First-principles data

1. YGdTe2 (P-6m2), (11-20) in-plane biaxial strain of +1.2%: PBEsol net magnetization 2.10 μ_B/atom
2. Co2CaNa2F8 (R-3m): r2SCAN net magnetization 0.46 μ_B/atom
3. InMo4Se8 (F-43m), [110] axis strained uniaxially by +3%: r2SCAN (remark: doubtful: the cells may differ in a second way, such as a distortion that only some of them made, so their differences needn't come from the stated change) net magnetization 0.08 μ_B/atom
4. NiPtFe2 (P3m1): PW91 net magnetization 1.60 μ_B/atom